Calculated properties

KLiNb2Se4 [P-3m1], +2% uniaxial strain along [11-20]; SevenNet-0 (machine-learned potential); E_strained − E_unstrained: 2.006 meV/atom; longitudinal stress in uniaxial tension (+) or compression (−): 1.551 GPa
6H-zinc monosulfide, -3% strain applied along the [0001] axis; PET-OMAD-S (machine-learned potential); E_strained − E_unstrained: 6.651 meV/atom; longitudinal stress in uniaxial tension (+) or compression (−): -3.650 GPa
orthorhombic GaCuSTe [I212121], (010) biaxial strain, ε_∥ = -2.4%, ε_⊥ = 0; PET-OMAD-S (machine-learned potential); E_strained − E_unstrained: 11.66 meV/atom; average in-plane stress (σ_xx + σ_yy)/2 (tensile > 0): -3.688 GPa
Hf2W2C3 [R-3m], +1.5% uniaxial strain along [0001], other dimensions held; PET-OMat-S (machine-learned potential); E_strained − E_unstrained: 3.278 meV/atom; longitudinal stress in uniaxial tension (+) or compression (−): 5.559 GPa
orthorhombic Zn2MgSeTe2 [Imm2], (001) plane strained biaxially by -1.6%; DFT-PBEsol; E_strained − E_unstrained: 2.752 meV/atom; average in-plane stress (σ_xx + σ_yy)/2 (tensile > 0): -0.984 GPa
monoclinic Zn3Mg2O5 [Cm], +0.5% strain applied along the [100] axis; DFT (LDA); E_strained − E_unstrained: 0.117 meV/atom; longitudinal stress in uniaxial tension (+) or compression (−): 0.825 GPa
NiAl2O4 [Fd-3m], -1.5% uniaxial strain along [110]; PET-OMat-S (machine-learned potential); E_strained − E_unstrained: 1.580 meV/atom; longitudinal stress in uniaxial tension (+) or compression (−): -3.484 GPa
monoclinic V2GaAlSe8 [C2], (001) plane strained biaxially by -1.5%; DFT-PBEsol; E_strained − E_unstrained: 1.762 meV/atom; average in-plane stress (σ_xx + σ_yy)/2 (tensile > 0): -0.768 GPa